* InAl3P3Sb (R3m, #160), Zn replacing Al (ZnAl) (next to 4 P), 1/12 substitution: HSE06 (remark: doubtful: it includes the strain energy of another functional's geometry) substitution energy 1.0 eV